ωB97M-V//ωB97X-D3(BJ) gives the gas-phase dissociative ionization e⁻ + SiMe(NMe2)2 → Si(NMe2)2 + CH3⁺ + 2 e⁻ (remark: not checked against measurements) a thermochemical threshold at 0 K of 11.38 eV.
ωB97M-V//ωB97X-D3(BJ) gives dissociative ionization of gaseous In(NCO)$_{2}$ to In(NCO)⁺ + NCO + 2e⁻ by electron impact (remark: not checked against measurements) a thermochemical threshold at 0 K of 11.00 eV.